Simulation summary

formula & system & functional & remark & result \\
\hline
bare Co(0001) & ordered monolayer of the sulfonic acid C10H5F17O3S (R-SO3H → RSO3* + ½ H2, R = 1H,1H,2H,2H-perfluorodecyl) & optB88-vdW on rev-vdW-DF2 geometries & not checked against measurements; a small difference, which magnifies errors & reaction energy ΔE_r per molecule inserted into the monolayer (from 2.72 to 3.17 molecules/nm², negative if downhill) -2.6 eV; reaction energy ΔE_r per molecule inserted into the monolayer (from 3.17 to 3.81 molecules/nm², negative if downhill) -3.1 eV \\
clean (100) facet of MgO & ordered monolayer of the alcohol C4H10O (R-OH → RO* + H*, R = butyl, H* on a surface anion) & r²SCAN+rVV10 on rev-vdW-DF2 geometries & not checked against measurements; a small difference, which magnifies errors; at one density or more, protons moved, so the layer isn't quite the equation's product & reaction energy ΔE_r per molecule inserted into the monolayer (from 3.25 to 3.79 molecules/nm², negative if downhill) -0.5 eV; reaction energy ΔE_r per molecule inserted into the monolayer (from 3.79 to 4.55 molecules/nm², negative if downhill) -1.5 eV \\
bare rutile SnO2(110) & ordered monolayer of the carboxylic acid C12H24O2 (R-COOH → RCOO* + H*, R = undecyl, H* on a surface anion) & BEEF-vdW on rev-vdW-DF2 geometries & not checked against measurements; sensitive to the slab's thickness; a small difference, which magnifies errors; at one density or more, not every molecule is bonded to the surface; at one density or more, protons moved, so the layer isn't quite the equation's product & reaction energy ΔE_r per molecule inserted into the monolayer (from 3.11 to 4.66 molecules/nm², negative if downhill) -1.5 eV \\
bare β-Mo2N-type tetragonal W2N(001) & ordered monolayer of the thiol C10H5F17S (R-SH → RS* + ½ H2, R = 1H,1H,2H,2H-perfluorodecyl) & BEEF-vdW on rev-vdW-DF2 geometries & not checked against measurements; the uncoated surface has a lower, rebuilt form; a small difference, which magnifies errors & reaction energy ΔE_r per molecule inserted into the monolayer (from 2.18 to 2.73 molecules/nm², negative if downhill) -3.2 eV; reaction energy ΔE_r per molecule inserted into the monolayer (from 2.73 to 3.64 molecules/nm², negative if downhill) -2.5 eV \\
(110) face of bare tantalum & ordered monolayer of the thiol C6H5F9S (R-SH → RS* + ½ H2, R = 1H,1H,2H,2H-perfluorohexyl) & rev-vdW-DF2 & not checked against measurements; a small difference, which magnifies errors & reaction energy ΔE_r per molecule inserted into the monolayer (from 2.61 to 3.26 molecules/nm², negative if downhill) -3.5 eV; reaction energy ΔE_r per molecule inserted into the monolayer (from 3.26 to 3.72 molecules/nm², negative if downhill) -2.0 eV \\
clean (10-10) facet of GaN & ordered monolayer of the carboxylic acid C9H18O2 (R-COOH → RCOO* + H*, R = octyl, H* on a surface anion) & optB88-vdW on rev-vdW-DF2 geometries & not checked against measurements; a small difference, which magnifies errors & reaction energy ΔE_r per molecule inserted into the monolayer (from 2.43 to 3.04 molecules/nm², negative if downhill) -4.5 eV; reaction energy ΔE_r per molecule inserted into the monolayer (from 3.04 to 4.06 molecules/nm², negative if downhill) -3.1 eV \\
bare AlN(10-10) & ordered monolayer of the sulfonic acid C8H18O3S (R-SO3H → RSO3* + H*, R = octyl, H* on a surface anion) & BEEF-vdW on rev-vdW-DF2 geometries & not checked against measurements; a small difference, which magnifies errors & reaction energy ΔE_r per molecule inserted into the monolayer (from 2.59 to 3.24 molecules/nm², negative if downhill) -5.6 eV; reaction energy ΔE_r per molecule inserted into the monolayer (from 3.24 to 4.32 molecules/nm², negative if downhill) -2.5 eV \\
bare m-ZrO2(001) surface & ordered monolayer of the alcohol C8H18O (R-OH → RO* + H*, R = octyl, H* on a surface anion) & BEEF-vdW on rev-vdW-DF2 geometries & not checked against measurements; the surface may rebuild to a lower form; a small difference, which magnifies errors & reaction energy ΔE_r per molecule inserted into the monolayer (from 2.48 to 3.73 molecules/nm², negative if downhill) -1.6 eV \\